DFT results

With r2SCAN+rVV10, we obtain for InGaP2(100) (P-4m2) [zincblende (110)] on top of Si3Ge(112) (P-4m2) [diamond structure (110)], fit 2 an interfacial separation energy per unit area of 2.63 J/m^2, a smallest atom-to-atom distance between the two slabs of 2.26 Å and an interface dipole Δ of 0.00 eV.

With r2SCAN+rVV10 with HSE06 band edges, we obtain for Cmcm ZrSi(010) on Fm-3m NiO(100) (remark: this method failed a lab check: a barrier's change between two metals on one substrate) an E_c − E_F at the interface of 2.62 eV and an E_F − E_v at the interface of 2.00 eV.

With r2SCAN+rVV10, we obtain for Ta(110) on top of Ni2B(101) (CuAl2 type) (remark: this method failed its lab check) an interfacial cleavage energy of 5.10 J/m^2, an adhesion energy W_ad (capped at twice the metal's surface energy) of 5.10 J/m^2 and a contact angle θ of 39 deg.

With hybrid DFT (HSE06), we obtain for N occupying the Si site at the junction of C49 TiSi2(131) with Si(111) (1.3×10¹⁴ cm⁻²) (remark: another sort of site lies lower; a nearly equal site gives another shift; this method puts another site lower; an idealized interface; the same calculation in r2SCAN failed its lab check) a total energy with the impurity replacing Si in the interior of Si minus that with it at the main interface site of 1.56 eV, an energy for Si-site substitution in the third atomic layer of Si with respect to the main interfacial site of 0.60 eV, a ΔE (substituting for Si in Si atomic layer 2, relative to the main interface site) of -0.13 eV, an E_rel of the interface interstitial vs. the main interface site of -1.11 eV, an E(X_Si, interface) − E(X, main interface site) of 0.00 eV and an E(X_Si, bulk C49-TiSi2) − E(main interface site) of 1.50 eV.

With r2SCAN with hybrid band edges, we obtain for the amorphous Sc0.5Zr0.5O1.5N0.17/GaN interface (remark: a learned potential made the glass; this method failed a lab check: barrier for electrons) a conduction band offset (Sc0.5Zr0.5O1.5N0.17 relative to GaN) of 1.082 eV.

With r2SCAN+rVV10, we obtain for PrMg2(110) (Fd-3m) on top of AgGaS2(101) (I-42d) (remark: this method failed a lab check: work of separation) a work of separation (WoS) of 2.09 J/m^2.

With r2SCAN with HSE06 band edges, we obtain for a CaGe2/ZnO(10-10) stack (remark: this method failed its lab check) an E_c − E_F at the interface of -0.14 eV and an E_F − E_v at the interface of 2.64 eV.

With r2SCAN with HSE06 band edges, we obtain for a Fe2B/Si(001) stack (remark: this method failed its lab check) an E_c − E_F at the interface of 0.51 eV and an E_F − E_v at the interface of 0.61 eV.

With r2SCAN with HSE06 band edges, we obtain for a NbAu2/3C-SiC(001) stack (remark: this method failed its lab check) an E_c − E_F at the interface of 0.78 eV and an E_F − E_v at the interface of 1.44 eV.

With r2SCAN+rVV10 with HSE06 band edges, we obtain for PbZrO3(001) (Pbam) covered by InGaAs2(001) (P-4m2) [zincblende (100)] a valence band offset (InGaAs2 relative to PbZrO3) of 1.87 eV and a conduction band offset (InGaAs2 relative to PbZrO3) of -1.11 eV.

Calculations on C2/m NbTe2(10-1) on Pnma BaI2(101) with r2SCAN+rVV10 yield a shortest nearest-neighbour distance across the interface of 3.61 Å and an interface dipole Δ of -0.31 eV.

Calculations on Pm-3m NdZn(100) on Fd-3m MgAl2O4(100) with r2SCAN+rVV10 with HSE06 band edges (remark: this method failed a lab check: a barrier's change between two metals on one substrate; 4f levels left out) yield an E_c − E_F at the interface of 2.43 eV and an E_F − E_v at the interface of 4.84 eV.

With r2SCAN+rVV10, we obtain for Fd-3m TiW(110) [bcc (110)] on I4/mmm La2O2Te(103) (remark: this method failed a lab check: work of separation) a work of separation (WoS) of 1.74 J/m^2.

With r2SCAN+rVV10 with HSE06 band edges, we obtain for a film of NdZn(110) (Pm-3m) on BaSiF6(11-20) (R-3m) (remark: this method failed a lab check: a barrier's change between two metals on one substrate; 4f levels left out) an E_c − E_F at the interface of 2.50 eV and an E_F − E_v at the interface of 7.82 eV.

Calculations on R-3m AgScO2(01-12) on F-43m ZnTe(110) with r2SCAN+rVV10 yield a work of separation (WoS) of 0.46 J/m^2, a shortest nearest-neighbour distance across the interface of 2.02 Å and an interface dipole Δ of -0.75 eV.

With r2SCAN+rVV10 with HSE06 band edges, we obtain for InGaP2(100) (P-4m2) [zincblende (110)] covered by GaAs(110) (F-43m), fit 3 (remark: this method missed its lab check) a valence band offset (GaAs relative to InGaP2) of 0.38 eV and a conduction band offset (GaAs relative to InGaP2) of -0.09 eV. In the lab, the interface of Ga0.5In0.5P with GaAs shows a valence band offset of 262 meV (GaAs's edge is the higher, film, lattice-matched, from band gap difference of 483 meV minus measured conduction band offset, infrared intersubband absorption). In the lab, the interface of GaAs with Ga0.5In0.5P shows a conduction band offset of 0.03 eV (in size).

With r2SCAN+rVV10, we obtain for Ca4Sb2O(001) (I4/mmm) on top of Si3N4(10-10) (P31c) a work of separation (WoS) of 1.85 J/m^2, a shortest nearest-neighbour distance across the interface of 2.26 Å and an interface dipole Δ of -0.37 eV.

Calculations on AlAs(110) (F-43m) on top of Ga2AsP(100) (P-4m2) [zincblende (110)] with r2SCAN+rVV10 yield an interfacial separation energy per unit area of 2.04 J/m^2, a smallest atom-to-atom distance between the two slabs of 2.37 Å and an interface dipole Δ of -0.11 eV.

With r2SCAN+rVV10, we obtain for Cr(110) on top of YF3(010) (β-YF3 type) (remark: this method failed a lab check: a work of adhesion's change between two substrates) an interfacial cleavage energy of 0.68 J/m^2, an adhesion energy W_ad (capped at twice the metal's surface energy) of 0.68 J/m^2 and a contact angle θ of 141 deg.

Calculations on Fd-3m MgCu2(110) on R-3m Sr2NI(0001) with r2SCAN+rVV10 (remark: this method failed a lab check: work of separation) yield a work of separation (WoS) of 0.48 J/m^2.

Calculations on the junction between Cd0.9375Mg0.0625Se0.1875Te0.8125 and Cd0.9375Hg0.0625Te, strained to CdTe (001) with HSE06 + spin-orbit coupling yield a conduction band offset (Cd0.9375Hg0.0625Te relative to Cd0.9375Mg0.0625Se0.1875Te0.8125) of 0.027 eV, a valence band offset (Cd0.9375Mg0.0625Se0.1875Te0.8125 relative to Cd0.9375Hg0.0625Te) of -0.114 eV, a calculated bandgap of Cd0.9375Mg0.0625Se0.1875Te0.8125 of 1.221 eV and a calculated bandgap of Cd0.9375Hg0.0625Te of 1.134 eV.

With DFT (r2SCAN), we obtain for a NiGa/3C-SiC(110) stack an interface energy per unit area of 1.88 J/m^2.

Calculations on Cu(111) on WSi2(110) (molybdenum disilicide structure) with r2SCAN+rVV10 yield an interfacial cleavage energy of 3.33 J/m^2, an adhesion energy W_ad (capped at twice the metal's surface energy) of 3.33 J/m^2, a contact angle θ of 37 deg and an equilibrium interfacial distance d_0 of 2.11 Å.

With DFT (r2SCAN), we obtain for Ba3Si on amorphous ZrO2 (remark: a learned potential made the glass) a vacuum work function of the separated metal slab of 2.362 eV.